Q: What does PET-OMat-S (machine-learned potential) give for the (010) face of Zr2NiZnAl2 [C2/m] (5.7 Å thick film)?
A: The specific surface energy is 1.69 J/m^2.